Relaxed structures from a DFT study of interstitial O at the Σ5 (310)[001] symmetric tilt grain boundary in fluorite CoSi2

They can include metastable forms and reference structures, such as a clean host or a free molecule. Learned potentials proposed many of the starting structures, and made any amorphous part.

A slab (58 Co, 1 O and 116 Si atoms, net moment 1 μB), relaxed in r2SCAN with the first 30 atoms held:
175
Lattice="10.6311 0 0 0 8.4046 0 0 0 37.41" pbc="T T F"
Co 8.067 4.074 16.045
Si 1.344 8.139 16.164
Si 9.346 8.125 16.172
Si 1.404 2.187 16.713
Si 9.239 2.201 16.705
Co 5.44 6.574 16.734
Si 6.723 2.365 16.77
Si 3.931 2.54 16.78
Co 0.066 6.302 16.896
Co 10.599 3.744 17.556
Si 6.369 4.648 17.812
Co 4.032 4.795 17.834
Si 8.862 5.316 17.937
Co 2.718 0.79 18.036
Si 1.79 5.16 17.973
Si 3.649 7.077 18.015
Si 7.239 7.159 17.986
Co 8.003 0.861 18.071
Si 0.05 6.97 18.975
Si 9.291 2.719 19.149
Si 6.713 2.516 19.182
Si 1.285 2.681 19.154
Si 3.923 2.696 19.159
Co 5.461 6.512 19.225
Co 7.825 4.416 19.842
Si 6.624 0.042 19.986
Si 4.031 0.055 19.976
Si 9.226 0.244 19.969
Si 1.411 0.268 19.961
Co 2.617 4.339 19.97
Si 10.623 1.451 6.503
Co 5.286 1.533 6.809
Si 9.371 5.75 6.824
Si 1.227 5.724 6.863
Si 3.936 5.68 6.882
Co 2.613 4.083 7.545
Co 7.977 4.099 7.561
Si 1.392 8.197 7.587
Si 9.22 8.179 7.566
Si 3.965 8.306 7.597
Si 6.633 8.349 7.655
Co 5.323 6.604 8.299
Si 1.3 2.383 8.418
Si 3.968 2.435 8.4
Si 6.642 2.421 8.401
Si 9.283 2.43 8.398
Co -0.001 6.636 8.54
Si 3.978 4.898 9.249
Si 6.645 4.931 9.205
Si 9.268 4.924 9.246
Co 2.662 0.711 9.265
Co 7.988 0.727 9.275
Si 1.341 4.91 9.271
Co 5.307 3.253 10.104
Co 10.616 3.25 10.077
Si 4.024 7.426 10.056
Si 6.632 7.428 10.065
Si 1.348 7.459 10.143
Si 9.289 7.467 10.154
Si 1.318 1.561 10.93
Si 3.993 1.557 10.922
Si 6.641 1.574 10.929
Si 9.313 1.562 10.945
Co 2.695 5.769 10.935
Co 7.941 5.765 10.937
Si 1.345 4.071 11.759
Si 3.99 4.077 11.796
Si 6.628 4.087 11.776
Si 9.277 4.07 11.752
Co 0.015 8.284 11.821
Co 5.321 8.269 11.762
Co 2.665 2.381 12.606
Co 7.961 2.401 12.62
Si 1.354 6.592 12.634
Si 9.294 6.599 12.62
Si 3.992 6.599 12.668
Si 6.652 6.604 12.656
Si 9.287 0.722 13.434
Co 10.615 4.896 13.412
Si 1.37 0.692 13.461
Si 4.013 0.725 13.472
Si 6.625 0.729 13.463
Co 5.309 4.905 13.507
Si 1.278 3.176 14.248
Si 9.322 3.198 14.279
Si 3.927 3.254 14.292
Si 6.683 3.259 14.304
Co 8.012 7.484 14.347
Co 2.678 7.458 14.373
Si 6.72 5.721 15.085
Si 9.321 5.746 15.105
Si 1.323 5.762 15.053
Co 10.624 1.396 15.156
Co 5.31 1.634 15.223
Si 3.959 5.67 15.24
Si 6.65 8.329 15.945
Co 2.459 4.046 15.961
Si 4.025 8.331 15.982
Co 5.303 1.789 20.726
Co 10.596 1.864 20.808
Si 1.347 6.006 20.827
Si 9.245 6.013 20.794
Si 3.968 5.977 20.886
Si 6.667 6.015 21.018
Si 9.228 3.545 21.62
Co 2.647 7.729 21.641
Si 1.321 3.527 21.664
Si 3.977 3.487 21.672
Si 6.603 3.497 21.662
Co 7.991 7.738 21.68
Si 1.302 1 22.497
Si 3.985 0.998 22.503
Si 6.615 0.991 22.509
Si 9.291 1.021 22.509
Co 10.583 5.203 22.454
Co 5.296 5.159 22.585
Co 2.644 2.671 23.336
Co 7.942 2.687 23.32
Si 1.3 6.878 23.327
Si 3.964 6.874 23.34
Si 6.636 6.883 23.38
Si 9.281 6.879 23.368
Co 5.3 0.155 24.201
Co 10.599 0.158 24.171
Si 3.973 4.313 24.23
Si 6.63 4.335 24.249
Si 1.296 4.37 24.159
Si 9.28 4.366 24.174
Si 3.956 1.831 25.04
Si 6.645 1.828 25.038
Si 1.268 1.867 24.984
Si 9.274 1.854 25.023
Co 2.631 6.032 25.016
Co 7.961 6.038 25.056
Si 1.283 7.7 25.835
Si 3.958 7.71 25.847
Co 10.61 3.553 25.87
Si 6.627 7.712 25.884
Si 9.268 7.759 25.872
Co 5.325 3.473 25.962
Si 3.978 5.199 26.636
Co 2.538 0.981 26.655
Si 6.695 5.155 26.739
Si 9.301 5.245 26.743
Si 1.271 5.258 26.727
Co 7.965 1.035 26.752
Si 9.32 2.693 27.525
Si 3.925 2.596 27.553
Si 1.291 2.666 27.563
Co 5.297 6.83 27.604
Co 10.604 7.005 27.567
Si 6.583 2.698 27.754
Si 3.836 0.131 28.219
Si 6.662 0.14 28.286
Co 2.665 4.346 28.288
Co 8.109 4.359 28.474
Si 9.226 0.244 28.599
Si 1.252 0.263 28.566
Si 3.833 5.983 29.13
Si 6.37 5.667 29.225
Si 9.259 6.244 29.16
Co 5.146 1.553 29.312
Co 10.544 2.028 29.336
Si 1.262 6.026 29.282
Si 4.141 3.543 29.936
Si 1.526 3.505 30.035
Co 2.835 7.707 29.989
Co 6.456 3.465 30.113
Co 7.507 7.48 30.121
Si 8.683 2.891 30.207
Co 10.199 4.549 30.326
Si 5.157 7.825 30.36
Si 6.904 1.222 30.695
Si 7.955 5.159 30.941
O 2.869 3.248 31.014

A slab (58 Co and 116 Si atoms, net moment 0.5 μB), relaxed in r2SCAN with the first 30 atoms held:
174
Lattice="10.6311 0 0 0 8.4046 0 0 0 37.41" pbc="T T F"
Co 8.067 4.074 16.045
Si 1.344 8.139 16.164
Si 9.346 8.125 16.172
Si 1.404 2.187 16.713
Si 9.239 2.201 16.705
Co 5.44 6.574 16.734
Si 6.723 2.365 16.77
Si 3.931 2.54 16.78
Co 0.066 6.302 16.896
Co 10.599 3.744 17.556
Si 6.369 4.648 17.812
Co 4.032 4.795 17.834
Si 8.862 5.316 17.937
Co 2.718 0.79 18.036
Si 1.79 5.16 17.973
Si 3.649 7.077 18.015
Si 7.239 7.159 17.986
Co 8.003 0.861 18.071
Si 0.05 6.97 18.975
Si 9.291 2.719 19.149
Si 6.713 2.516 19.182
Si 1.285 2.681 19.154
Si 3.923 2.696 19.159
Co 5.461 6.512 19.225
Co 7.825 4.416 19.842
Si 6.624 0.042 19.986
Si 4.031 0.055 19.976
Si 9.226 0.244 19.969
Si 1.411 0.268 19.961
Co 2.617 4.339 19.97
Si 10.623 1.451 6.503
Co 5.287 1.533 6.809
Si 9.371 5.75 6.824
Si 1.227 5.724 6.863
Si 3.936 5.68 6.882
Co 2.613 4.083 7.545
Co 7.977 4.1 7.561
Si 1.392 8.197 7.587
Si 9.219 8.178 7.566
Si 3.965 8.306 7.597
Si 6.633 8.349 7.655
Co 5.323 6.604 8.299
Si 1.3 2.382 8.418
Si 3.968 2.435 8.4
Si 6.642 2.421 8.401
Si 9.283 2.43 8.398
Co -0.001 6.636 8.54
Si 3.978 4.898 9.248
Si 6.645 4.932 9.205
Si 9.268 4.924 9.246
Co 2.662 0.712 9.266
Co 7.988 0.727 9.275
Si 1.341 4.91 9.271
Co 5.308 3.253 10.104
Co 10.616 3.25 10.077
Si 4.024 7.426 10.056
Si 6.632 7.428 10.065
Si 1.349 7.46 10.143
Si 9.289 7.467 10.154
Si 1.318 1.561 10.93
Si 3.993 1.557 10.922
Si 6.642 1.575 10.929
Si 9.313 1.562 10.945
Co 2.695 5.769 10.935
Co 7.941 5.765 10.937
Si 1.345 4.071 11.759
Si 3.99 4.077 11.795
Si 6.628 4.087 11.775
Si 9.277 4.07 11.752
Co 0.015 8.284 11.821
Co 5.321 8.269 11.762
Co 2.665 2.381 12.606
Co 7.961 2.401 12.62
Si 1.354 6.593 12.634
Si 9.294 6.599 12.62
Si 3.992 6.599 12.668
Si 6.652 6.604 12.656
Si 9.287 0.722 13.434
Co 10.615 4.896 13.412
Si 1.37 0.692 13.461
Si 4.013 0.725 13.472
Si 6.625 0.729 13.463
Co 5.31 4.905 13.507
Si 1.278 3.176 14.248
Si 9.322 3.198 14.279
Si 3.928 3.255 14.292
Si 6.683 3.259 14.304
Co 8.011 7.484 14.347
Co 2.678 7.458 14.373
Si 6.72 5.721 15.085
Si 9.321 5.746 15.105
Si 1.323 5.762 15.053
Co 10.624 1.396 15.156
Co 5.31 1.634 15.222
Si 3.959 5.67 15.24
Si 6.65 8.329 15.946
Co 2.46 4.046 15.961
Si 4.025 8.332 15.982
Co 5.304 1.79 20.725
Co 10.596 1.863 20.808
Si 1.346 6.006 20.828
Si 9.246 6.012 20.793
Si 3.968 5.976 20.885
Si 6.666 6.014 21.018
Si 9.228 3.544 21.621
Co 2.646 7.73 21.639
Si 1.321 3.527 21.664
Si 3.976 3.486 21.671
Si 6.605 3.496 21.663
Co 7.99 7.736 21.68
Si 1.302 1 22.5
Si 3.985 0.999 22.502
Si 6.618 0.994 22.506
Si 9.292 1.018 22.509
Co 10.583 5.202 22.455
Co 5.295 5.157 22.585
Co 2.644 2.672 23.337
Co 7.946 2.685 23.324
Si 1.298 6.881 23.326
Si 3.965 6.876 23.337
Si 6.636 6.881 23.38
Si 9.285 6.88 23.366
Co 5.304 0.158 24.194
Co 10.598 0.16 24.174
Si 3.974 4.313 24.234
Si 6.632 4.333 24.248
Si 1.293 4.366 24.161
Si 9.285 4.363 24.178
Si 3.96 1.831 25.035
Si 6.649 1.826 25.042
Si 1.27 1.863 24.989
Si 9.272 1.851 25.032
Co 2.626 6.033 25.008
Co 7.966 6.038 25.051
Si 1.291 7.71 25.837
Si 3.953 7.713 25.833
Co 10.609 3.549 25.883
Si 6.634 7.717 25.877
Si 9.267 7.759 25.875
Co 5.333 3.471 25.962
Si 3.962 5.19 26.636
Co 2.552 0.991 26.662
Si 6.699 5.154 26.729
Si 9.301 5.249 26.742
Si 1.274 5.264 26.719
Co 7.962 1.03 26.771
Si 9.324 2.685 27.542
Si 3.939 2.61 27.557
Si 1.283 2.666 27.575
Co 5.296 6.83 27.556
Co 10.608 7.007 27.566
Si 6.58 2.691 27.76
Si 3.863 0.125 28.208
Si 6.638 0.133 28.307
Co 2.652 4.367 28.288
Co 8.101 4.365 28.474
Si 1.282 0.243 28.564
Si 9.218 0.233 28.614
Si 3.886 5.968 29.137
Si 6.393 5.714 29.203
Si 9.279 6.238 29.166
Si 1.284 6.036 29.282
Co 5.117 1.561 29.365
Co 10.564 1.993 29.356
Si 4.032 3.49 29.916
Si 1.566 3.434 30.044
Co 2.895 7.709 29.988
Co 6.439 3.479 30.127
Co 7.539 7.473 30.132
Si 8.679 2.896 30.175
Co 10.237 4.533 30.304
Si 5.194 7.839 30.426
Si 6.922 1.206 30.693
Si 7.971 5.164 30.941

A slab (58 Co, 1 O and 116 Si atoms, net moment 1.4 μB), relaxed in r2SCAN with the first 30 atoms held:
175
Lattice="10.6311 0 0 0 8.4046 0 0 0 37.41" pbc="T T F"
Co 8.067 4.074 16.045
Si 1.344 8.139 16.164
Si 9.346 8.125 16.172
Si 1.404 2.187 16.713
Si 9.239 2.201 16.705
Co 5.44 6.574 16.734
Si 6.723 2.365 16.77
Si 3.931 2.54 16.78
Co 0.066 6.302 16.896
Co 10.599 3.744 17.556
Si 6.369 4.648 17.812
Co 4.032 4.795 17.834
Si 8.862 5.316 17.937
Co 2.718 0.79 18.036
Si 1.79 5.16 17.973
Si 3.649 7.077 18.015
Si 7.239 7.159 17.986
Co 8.003 0.861 18.071
Si 0.05 6.97 18.975
Si 9.291 2.719 19.149
Si 6.713 2.516 19.182
Si 1.285 2.681 19.154
Si 3.923 2.696 19.159
Co 5.461 6.512 19.225
Co 7.825 4.416 19.842
Si 6.624 0.042 19.986
Si 4.031 0.055 19.976
Si 9.226 0.244 19.969
Si 1.411 0.268 19.961
Co 2.617 4.339 19.97
Si 10.623 0.572 6.425
Si 9.304 5.569 6.745
Co 5.303 1.581 6.827
Si 1.185 5.513 6.828
Si 3.728 5.908 6.944
O 10.602 2.035 7.392
Si 8.846 7.849 7.383
Si 1.736 7.857 7.479
Co 2.664 4.083 7.626
Co 7.918 4.061 7.628
Si 4.083 8.32 7.595
Si 6.564 8.334 7.651
Si 6.619 2.404 8.441
Si 4.011 2.459 8.427
Co 5.301 6.587 8.389
Co 10.6 6.708 8.373
Si 1.344 2.478 8.499
Si 9.235 2.499 8.51
Co 2.637 0.717 9.172
Co 8.02 0.709 9.219
Si 9.285 4.961 9.239
Si 3.996 4.888 9.296
Si 6.636 4.924 9.271
Si 1.31 4.951 9.285
Co 10.618 3.297 10.119
Si 4.003 7.442 10.084
Si 6.649 7.427 10.077
Si 1.335 7.454 10.088
Si 9.303 7.455 10.121
Co 5.313 3.222 10.166
Si 3.96 1.536 10.9
Si 6.676 1.546 10.922
Si 1.317 1.561 10.901
Si 9.327 1.56 10.927
Co 2.668 5.789 10.94
Co 7.971 5.777 10.952
Si 1.356 4.085 11.786
Si 3.973 4.088 11.802
Si 6.65 4.095 11.787
Si 9.272 4.08 11.784
Co 0.028 8.281 11.774
Co 5.324 8.281 11.754
Co 2.658 2.367 12.595
Co 7.974 2.387 12.615
Si 1.347 6.601 12.644
Si 9.31 6.611 12.627
Si 3.992 6.604 12.663
Si 6.656 6.611 12.655
Si 9.307 0.708 13.424
Co 10.62 4.899 13.437
Si 1.36 0.684 13.457
Si 4.015 0.724 13.472
Si 6.628 0.728 13.465
Co 5.311 4.907 13.5
Si 1.282 3.166 14.249
Si 9.323 3.192 14.282
Si 3.928 3.251 14.287
Si 6.686 3.256 14.302
Co 8.015 7.484 14.346
Co 2.682 7.459 14.373
Si 6.719 5.724 15.085
Si 9.316 5.749 15.113
Si 1.333 5.767 15.063
Co 10.623 1.394 15.156
Co 5.311 1.634 15.222
Si 3.962 5.673 15.238
Si 6.651 8.328 15.944
Co 2.466 4.044 15.956
Si 4.026 8.332 15.982
Co 5.304 1.787 20.725
Co 10.595 1.866 20.807
Si 1.344 6.004 20.832
Si 9.252 6.011 20.798
Si 3.96 5.981 20.881
Si 6.672 6.018 21.014
Si 9.229 3.546 21.624
Co 2.646 7.728 21.644
Si 1.321 3.53 21.663
Si 3.979 3.489 21.664
Si 6.601 3.497 21.659
Co 7.99 7.737 21.681
Si 1.31 1.005 22.491
Si 3.985 0.998 22.504
Si 6.614 0.993 22.511
Si 9.291 1.024 22.508
Co 10.588 5.203 22.469
Co 5.29 5.163 22.566
Co 2.651 2.677 23.328
Co 7.937 2.69 23.322
Si 1.319 6.87 23.339
Si 3.961 6.874 23.354
Si 6.623 6.886 23.379
Si 9.28 6.878 23.367
Co 5.294 0.155 24.202
Co 10.617 0.16 24.159
Si 3.959 4.335 24.221
Si 6.621 4.341 24.232
Si 1.303 4.363 24.171
Si 9.281 4.357 24.179
Si 1.31 1.843 24.989
Si 9.273 1.843 25.01
Si 3.982 1.857 25.027
Si 6.615 1.854 25.036
Co 7.934 6.032 25.048
Co 2.648 6.025 25.055
Si 1.357 7.763 25.808
Si 9.239 7.757 25.817
Co 5.294 3.548 25.937
Co 10.622 3.508 25.879
Si 3.974 7.72 25.892
Si 6.587 7.698 25.916
Co 2.644 1.033 26.689
Co 7.925 0.999 26.708
Si 1.308 5.205 26.723
Si 9.295 5.205 26.677
Si 3.903 5.183 26.777
Si 6.67 5.194 26.771
Co 10.626 6.972 27.404
Si 9.303 2.638 27.535
Si 1.286 2.66 27.563
Si 3.955 2.695 27.564
Si 6.65 2.716 27.612
Co 5.243 6.834 27.668
Si 1.266 0.211 28.345
Si 6.637 0.119 28.397
Si 3.933 0.202 28.386
Si 9.239 0.172 28.419
Co 8.12 4.363 28.447
Co 2.523 4.35 28.567
Si 9.394 6.151 29.03
Si 1.229 6.143 29.167
Co 5.305 1.802 29.271
Co 10.579 1.845 29.299
Si 6.544 5.894 29.252
Si 3.79 6.162 29.255
Si 4.2 3.629 29.945
Co 10.583 4.327 30.049
Co 2.517 7.828 30.049
Si 8.76 2.903 30.14
Co 7.923 7.54 30.076
Si 1.773 2.869 30.151
Co 6.562 3.641 30.223
Si 6.992 1.158 30.643
Si 3.639 1.24 30.693
Si 8.256 5.233 30.916
